Calculated properties

| compound | case | theory | remark | ⁶⁷Zn quadrupole coupling constant (C_Q) [MHz] |
|---|---|---|---|---|
| amorphous InGaZnO4 | Zn atom (bonded to 4 O; 3.29 Å from the defect) at an O vacancy holding one H (charge -1; as H on metal; the missing O was bonded to 1 In, 1 Ga and 1 Zn; nearest metals Ga at 1.8 Å, Zn at 2.1 Å, In at 2.6 Å, Zn at 2.7 Å and Zn at 3.3 Å) | HSE06 on r²SCAN geometries | such values missed their lab check; a learned potential made the glass; it may ionize in a larger cell; metals trap two of the electrons, and in HSE06 such forms are almost never as stable as charge +1; includes a lasting rearrangement of the glass | 44.7 |